Calculated properties

ωB97M-V/SMD//B3LYP-D4 with no outer waters run on aqueous conversion of [Cu(C3H5O3)(H2O)2] (distorted T-shaped, singlet, ligand bound by 1 carboxyl O, protonated at alcohol O) to [Cu(C3H5O3)(H2O)] (linear, singlet, ligand bound by 1 carboxyl O, protonated at alcohol O), balanced by liquid water; ligand, in any protonation state: L-lactate (remark: not checked against measurements) finished: Gibbs energy change under standard-state conditions at 25 °C = -5.4 kJ/mol
ωB97M-V//r²SCAN+rVV10 with a CCSD(T) cluster correction run on α-cristobalite SiO2(101) with 4.9 F per nm², ligand transfer F* + B(CH3)3 → CH3* + BF(CH3)2, which hands CH3 to a top Si atom (originally bonded to 3 O and 1 F), 1.63 nm² cell (remark: not checked against measurements) finished: reactant adsorption energy before reaction (negative means binding) = -0.32 eV, energy of the separated products relative to the separated reactants = -0.19 eV, energy of reaction from the isolated reactants to the adsorbed products, without desorption = -0.55 eV, desorption energy of the gaseous reaction product = 0.36 eV
RPBE on r²SCAN geometries run on Na_W in a-W₃₆Si₁₄N₅₀, mean over sites (remark: not checked against measurements; a learned potential made the glass; only 2 sites gave a value; sites were chosen for an easy hop of the host's atom) finished: vacancy-mediated migration barrier into an adjacent W vacancy = 0.81 eV
DFT-HSE06 run on •Si≡Si3 defect near the HfSiO₄/Si(001) interface, 0.5 Å into the Si from interface 2, the lower (001) face of Si against HfSiO4, total charge 0, reaction: Si• + HCl → Si-Cl + H (remark: one path at one site in one model; the released atom ends up bonded, not free; not checked against measurements) finished: reaction energy ΔE_r (E_FS − E_IS) = -1.32 eV